With PBEsol+D3(BJ), we obtain for neutral antisite Ga on the As sublattice (site 3 of 3) in In3GaP2As2 in P-4m2, No. 115 (32-atom cell) a calculated HOMO-LUMO energy gap ΔEHL of 0.000 eV.
Calculations on Al at the Ga position in Ca4GaP in P4/mmm, No. 123 (12.5% Al) with HSE06 yield an average DOS within approximately ±0.4 eV of the Fermi level of 0.298 states/eV per atom.